Calculated properties

HSE06@PBE predicts that cubic Cs2TlBiBr6 (#225) ((001)-plane biaxial strain: -0.75%) has a theoretical band gap of 2.1 eV. PW91 predicts that chalcopyrite copper aluminum sulfide (-1% [001] uniaxial strain) has a theoretical smallest direct gap of 1.662 eV. As measured, unstrained CuAlS2 (chalcopyrite, I-42d) has a band gap of 3.49 eV (300 K, direct, electroreflectance). DFT (r2SCAN) predicts that hexagonal boron nitride (input structure in space group P63/mmc) (remark: doubtful: it includes the strain energy of another functional's geometry) has an energy of formation of -1.4 eV per atom. When it is measured, the formation enthalpy is -254.4 kJ/mol, or -1.318 eV/atom (hexagonal, 298 K). DFT (PBE) predicts that yttrium hafnate pyrochlore (-1% [110] uniaxial strain) has a volume of 13 Å³ per atom. DFT (PBE) gives tetragonal PbAl2HfO6 (#123) a bulk modulus of 193 GPa. EAM (force field) gives cubic FeAl (iron monoaluminide) (#221) (+2% [001] uniaxial strain) (remark: without LO-TO splitting) a top optical phonon of 264 cm⁻¹. DFT (r2SCAN) predicts that PbSnO3 (P4mm) (on the lattice of PbTiO3) has a hole mass (harmonic mean over directions) of 0.675 m_e. optB86b-vdW gives cubic CoFe2O4 (cobalt ferrite) (#227) (at p = 10 GPa) a density of states within about 0.4 eV of the Fermi level of 0.783 states/eV per atom, a spin polarisation near the Fermi level of -86.57 % and a largest spin moment on one atom of 2.211 μB. MACE-MPA-0 (machine-learned potential) gives tetragonal BaTi2HfO6 (#123) (remark: without LO-TO splitting) a top optical phonon of 777 cm⁻¹. DFT (PBE) predicts that hexagonal Cd2AsBr (#187) (lattice fixed to that of Cd2AsI) has a density of states within about 0.2 eV of the Fermi level of 0.257 states/eV per atom and a mean Fermi velocity of 3.937 10⁵ m/s. PET-OMat-S (machine-learned potential) gives CoPdSi2 (Pmc21) a lowest optical phonon at the zone centre (negative if imaginary) of 114.6 cm⁻¹. DFT (r2SCAN) gives monoclinic ordered In0.8Ga0.2P0.2Sb0.8 (#8) (remark: doubtful: the gap is so narrow that the bands may be crossed or inverted) a theoretical smallest direct gap of 0.060 eV.